DFT results

Formula	Case	Method	Remark	Result
amorphous indium-zinc oxide (1:5 In:Zn)	O atom (bonded to 4 Zn; 3.46 Å from the defect) at an O vacancy holding one H (charge -1; as H on metal; the missing O was bonded to 2 In and 1 Zn; nearest metals In at 1.7 Å, Zn at 1.8 Å, In at 2.6 Å, Zn at 2.8 Å and In at 3.0 Å)	r2SCAN	such values missed their lab check; a learned potential made the glass; it may ionize in a larger cell; metals trap two of the electrons, and in HSE06 such forms are almost never as stable as charge +1	quadrupole coupling C_Q of ¹⁷O -2.70 MHz; field-gradient asymmetry η 0.54
amorphous oxide with a metal composition of In:Ga:Zn = 1:1:2	O atom (bonded to 1 In, 1 Ga and 1 Zn; to 1 In, 1 Ga and 2 Zn without the defect; 3.16 Å from the defect) at interstitial H (charge -1; as H on metal; nearest metals Zn at 1.7 Å, Zn at 1.8 Å, Zn at 2.8 Å, Zn at 3.0 Å and In at 3.0 Å)	HSE06 on r2SCAN geometries	such values missed their lab check; a learned potential made the glass; usually not the lowest form at this charge	quadrupole coupling C_Q of ¹⁷O 3.66 MHz
amorphous indium-gallium oxide (2:1 In:Ga)	O atom (bonded to 2 In and 1 Ga; to 2 In and 2 Ga without the defect; 3.64 Å from the defect) at an O vacancy holding one H (charge -1; as H on metal; the missing O was bonded to 2 In and 2 Ga; nearest metals In at 1.9 Å, Ga at 2.1 Å, In at 2.2 Å, Ga at 2.3 Å and Ga at 3.4 Å)	HSE06 on r2SCAN geometries	such values missed their lab check; a learned potential made the glass; it may ionize in a larger cell; metals trap two of the electrons, and in HSE06 such forms are almost never as stable as charge +1; includes a lasting rearrangement of the glass	quadrupole coupling C_Q of ¹⁷O 6.38 MHz
amorphous Ga-Zn oxide (Ga:Zn = 1:2)	O atom (bonded to 1 Ga and 3 Zn; 3.37 Å from the defect) at an O vacancy holding one H (charge +1; as H on metal; the missing O was bonded to 2 Ga and 1 Zn; nearest metals Zn at 1.9 Å, Ga at 2.0 Å, Ga at 2.4 Å, Zn at 3.2 Å and Ga at 3.3 Å)	LAK on r2SCAN geometries	such values missed their lab check; a learned potential made the glass	quadrupole coupling C_Q of ¹⁷O 1.90 MHz
amorphous In-Zn oxide (In:Zn = 1:3)	O atom (bonded to 4 Zn; 2.34 Å from the defect) at an O vacancy holding two H (charge +2; as one H on metal and a hydroxyl; the missing O was bonded to 1 In and 3 Zn; nearest metals In at 1.9 Å, Zn at 2.2 Å, Zn at 2.2 Å, Zn at 2.3 Å and In at 3.3 Å)	r2SCAN	such values missed their lab check; a learned potential made the glass	quadrupole coupling C_Q of ¹⁷O -2.05 MHz; field-gradient asymmetry η 0.69
amorphous indium-gallium oxide (1:2 In:Ga)	O atom (bonded to 2 In and 2 Ga; 3.19 Å from the defect) at an O vacancy (charge 0; the missing O was bonded to 2 In and 1 Ga; nearest metals In at 1.6 Å, Ga at 1.8 Å, In at 2.7 Å, Ga at 3.0 Å and Ga at 3.3 Å)	LAK on r2SCAN geometries	such values missed their lab check; a learned potential made the glass	quadrupole coupling C_Q of ¹⁷O 2.54 MHz
amorphous gallium-zinc oxide (2:1 Ga:Zn)	O atom (bonded to 4 Zn at 1.93 to 2.06 Å), quenched, defect-free, sample ID 7	r2SCAN with semicore states	such values missed their lab check; a learned potential made the glass	quadrupole coupling C_Q of ¹⁷O 1.68 MHz
amorphous In-Ga oxide (In:Ga = 3:1)	O atom (bonded to 2 In and 1 Ga; to 3 In and 1 Ga without the defect; 3.21 Å from the defect) at interstitial H (charge -1; as H on metal; nearest metals In at 1.8 Å, In at 1.9 Å, In at 3.0 Å, In at 3.1 Å and In at 3.1 Å)	r2SCAN	such values missed their lab check; a learned potential made the glass; usually not the lowest form at this charge	quadrupole coupling C_Q of ¹⁷O 3.04 MHz; field-gradient asymmetry η 0.43
amorphous oxide with a metal composition of In:Ga:Zn = 10:1:1	O atom (bonded to 4 In at 2.07 to 2.34 Å), quenched, defect-free, sample ID 7	r2SCAN with semicore states	such values missed their lab check; a learned potential made the glass	quadrupole coupling C_Q of ¹⁷O -2.80 MHz
amorphous oxide with a metal composition of In:Ga:Zn = 1:4:1	O atom (bonded to 3 Ga; to 1 In and 2 Ga without the defect; 2.40 Å from the defect) at an O vacancy holding two H (charge 0; as two H on metals; the missing O was bonded to 1 In, 1 Ga and 1 Zn; nearest metals Ga at 1.7 Å, Zn at 2.1 Å, In at 2.3 Å, Ga at 3.3 Å and Ga at 3.7 Å)	LAK on r2SCAN geometries	such values missed their lab check; a learned potential made the glass	quadrupole coupling C_Q of ¹⁷O 6.83 MHz
amorphous oxide with a metal composition of In:Ga:Zn = 3:1:1	O atom (bonded to 1 In and 2 Ga at 1.85 to 2.12 Å), quenched, defect-free, sample ID 5	r2SCAN with semicore states	such values missed their lab check; a learned potential made the glass	quadrupole coupling C_Q of ¹⁷O 4.62 MHz
amorphous gallium-zinc oxide (5:1 Ga:Zn)	O atom (neighbours Ga at 1.84 Å (which has 4 O), Ga at 1.84 Å (3 O), Zn at 1.89 Å (4 O); 2.61 Å from the defect) at an O vacancy holding one H (charge -1; as H on metal; the missing O was bonded to 3 Ga; nearest metals Ga at 1.8 Å, Ga at 1.8 Å, Ga at 1.9 Å, Zn at 3.6 Å and Ga at 3.6 Å)	r2SCAN	such values missed their lab check; a learned potential made the glass; metals trap two of the electrons	quadrupole coupling C_Q of ¹⁷O 4.38 MHz; field-gradient asymmetry η 0.60
amorphous oxide with a metal composition of In:Ga:Zn = 2:3:1	O atom (bonded to 1 In, 1 Ga and 1 Zn; 3.60 Å from the defect) at an O vacancy holding one H (charge +1; as H on metal; the missing O was bonded to 1 In and 2 Ga; nearest metals Ga at 1.6 Å, In at 2.5 Å, Ga at 2.8 Å, Ga at 2.8 Å and In at 3.2 Å)	LAK on r2SCAN geometries	such values missed their lab check; a learned potential made the glass; includes a lasting rearrangement of the glass; the sign means little, as η is near 1	quadrupole coupling C_Q of ¹⁷O 4.37 MHz
amorphous oxide with a metal composition of In:Ga:Zn = 3:2:1	O atom (bonded to 2 In, 1 Ga and 2 Zn at 1.97 to 2.62 Å), quenched, defect-free, sample ID 6	r2SCAN with semicore states	such values missed their lab check; a learned potential made the glass	quadrupole coupling C_Q of ¹⁷O 2.73 MHz
amorphous indium-zinc oxide (2:1 In:Zn)	O atom (bonded to 2 In and 1 Zn; 2.61 Å from the defect) at interstitial H (charge -1; as H on metal; nearest metals Zn at 1.7 Å, In at 2.0 Å, Zn at 2.5 Å, In at 3.1 Å and In at 3.3 Å)	r2SCAN	such values missed their lab check; a learned potential made the glass; usually not the lowest form at this charge; includes a lasting rearrangement of the glass; the sign means little, as η is near 1	quadrupole coupling C_Q of ¹⁷O 3.06 MHz; field-gradient asymmetry η 0.92
amorphous gallium-zinc oxide (1:1 Ga:Zn)	O atom (bonded to 2 Ga and 1 Zn; 2.90 Å from the defect) at interstitial H (charge -1; as H on metal; nearest metals Zn at 1.6 Å, Zn at 1.8 Å, Ga at 2.8 Å, Zn at 2.9 Å and Zn at 2.9 Å)	LAK on r2SCAN geometries	such values missed their lab check; a learned potential made the glass; usually not the lowest form at this charge	quadrupole coupling C_Q of ¹⁷O 4.35 MHz
amorphous indium-gallium oxide (1:1 In:Ga)	O atom (bonded to 3 In and 1 Ga at 1.87 to 2.60 Å), quenched, defect-free, sample ID 8	LAK on r2SCAN geometries	such values missed their lab check; a learned potential made the glass	quadrupole coupling C_Q of ¹⁷O 3.31 MHz
amorphous indium-zinc oxide (5:1 In:Zn)	O atom (bonded to 3 In; 3.21 Å from the defect) at an O vacancy (charge 0; the missing O was bonded to 3 In and 1 Zn; nearest metals In at 2.0 Å, In at 2.2 Å, In at 2.5 Å, Zn at 3.3 Å and In at 3.5 Å)	r2SCAN	such values missed their lab check; a learned potential made the glass; it may ionize in a larger cell	quadrupole coupling C_Q of ¹⁷O 5.39 MHz; field-gradient asymmetry η 0.25
amorphous InGaZnO4 (cooled at 3 K/ps)	O atom (bonded to 1 In, 1 Ga and 1 Zn; 2.98 Å from the defect) at an O vacancy with one H 3.6 Å away (charge -1; as H on metal; the missing O was bonded to 2 In and 1 Zn; the metals nearest to the vacant site are Zn at 1.4 Å, Ga at 1.5 Å, In at 2.4 Å, Zn at 2.9 Å and Zn at 3.5 Å)	r2SCAN	such values missed their lab check; a learned potential made the glass; metals trap two of the electrons, and in HSE06 such forms are almost never as stable as charge +1	quadrupole coupling C_Q of ¹⁷O 4.16 MHz; field-gradient asymmetry η 0.53
amorphous In-Ga-Zn oxide (In:Ga:Zn = 1:3:6)	O atom (bonded to 1 In, 1 Ga and 1 Zn; 3.98 Å from the defect) at an O vacancy with one H 2.9 Å away (charge -1; as H on metal; the missing O was bonded to 1 Ga and 2 Zn; the metals nearest to the vacant site are Ga at 1.5 Å, Zn at 1.7 Å, Zn at 1.8 Å, Zn at 2.7 Å and Ga at 3.3 Å)	r2SCAN	such values missed their lab check; a learned potential made the glass; metals trap two of the electrons, and in HSE06 such forms are almost never as stable as charge +1	quadrupole coupling C_Q of ¹⁷O 5.39 MHz; field-gradient asymmetry η 0.37
amorphous oxide with a metal composition of In:Ga:Zn = 2:1:2	O atom (bonded to 2 In and 1 Ga; 3.98 Å from the defect) at an O vacancy holding one H (charge -1; as H on metal; the missing O was bonded to 3 In and 1 Ga; nearest metals Ga at 1.8 Å, In at 2.2 Å, In at 2.4 Å, In at 2.5 Å and Ga at 3.4 Å)	r2SCAN	such values missed their lab check; a learned potential made the glass; it may ionize in a larger cell; metals trap two of the electrons, and in HSE06 such forms are almost never as stable as charge +1	quadrupole coupling C_Q of ¹⁷O 5.96 MHz; field-gradient asymmetry η 0.15
amorphous gallium-zinc oxide (1:5 Ga:Zn)	O atom (bonded to 1 Ga and 3 Zn; 2.79 Å from the defect) at an O vacancy (charge +2; the missing O was bonded to 2 Ga and 1 Zn; nearest metals Zn at 2.3 Å, Ga at 2.9 Å, Ga at 2.9 Å, Zn at 3.0 Å and Zn at 3.2 Å)	r2SCAN	such values missed their lab check; a learned potential made the glass; includes a lasting rearrangement of the glass	quadrupole coupling C_Q of ¹⁷O 2.46 MHz; field-gradient asymmetry η 0.81
amorphous In-Ga oxide (In:Ga = 1:5)	O atom (bonded to 3 Ga; 2.80 Å from the defect) at an O vacancy holding one H (charge -1; as H on metal; the missing O was bonded to 1 In and 2 Ga; nearest metals Ga at 1.4 Å, Ga at 1.6 Å, In at 2.4 Å, Ga at 2.9 Å and Ga at 3.4 Å)	HSE06 on r2SCAN geometries	such values missed their lab check; a learned potential made the glass; metals trap two of the electrons, and in HSE06 such forms are almost never as stable as charge +1	quadrupole coupling C_Q of ¹⁷O 5.75 MHz
amorphous oxide with a metal composition of In:Ga:Zn = 5:1:3	O atom (bonded to 2 In and 2 Zn; 3.71 Å from the defect) at interstitial H (charge -1; as a hydroxyl; nearest metals In at 2.3 Å, Zn at 2.5 Å, In at 2.5 Å, In at 2.7 Å and Zn at 3.0 Å)	HSE06 on r2SCAN geometries	such values missed their lab check; a learned potential made the glass; metals trap two of the electrons, and in HSE06 such forms are almost never as stable as charge +1; includes a lasting rearrangement of the glass	quadrupole coupling C_Q of ¹⁷O 5.08 MHz
am-Ga2O3	O atom (bonded to 3 Ga at 1.85 to 1.92 Å), quenched, defect-free, sample ID 8	LAK on r2SCAN geometries	such values missed their lab check; a learned potential made the glass	quadrupole coupling C_Q of ¹⁷O 4.29 MHz
amorphous indium-zinc oxide (1:2 In:Zn)	O atom (bonded to 2 In and 2 Zn; 3.08 Å from the defect) at an O vacancy (charge 0; the missing O was bonded to 4 Zn; nearest metals Zn at 1.6 Å, Zn at 1.7 Å, Zn at 1.8 Å, Zn at 2.4 Å and Zn at 3.4 Å)	LAK on r2SCAN geometries	such values missed their lab check; a learned potential made the glass	quadrupole coupling C_Q of ¹⁷O -2.01 MHz
amorphous oxide with a metal composition of In:Ga:Zn = 4:1:1	O atom (bonded to 3 In and 1 Ga; 2.88 Å from the defect) at interstitial H (charge -1; as H on metal; nearest metals Zn at 1.6 Å, In at 1.9 Å, Ga at 2.8 Å, In at 2.9 Å and Ga at 3.0 Å)	r2SCAN	such values missed their lab check; a learned potential made the glass; usually not the lowest form at this charge; includes a lasting rearrangement of the glass	quadrupole coupling C_Q of ¹⁷O 3.59 MHz; field-gradient asymmetry η 0.47
amorphous oxide with a metal composition of In:Ga:Zn = 5:1:6	O atom (bonded to 2 In and 1 Zn at 1.98 to 2.06 Å), quenched, defect-free, sample ID 5	r2SCAN with semicore states	such values missed their lab check; a learned potential made the glass	quadrupole coupling C_Q of ¹⁷O 4.31 MHz